Formula  Symmetry  Case  Theory  Spin polarisation in the vicinity of the Fermi level [%]  Highest spin magnetic moment among all atomic sites [μB]
(100) Ni4MnGe surface  C2/m, no. 12  3.7 Å thick  HSE06  -21.14  3.952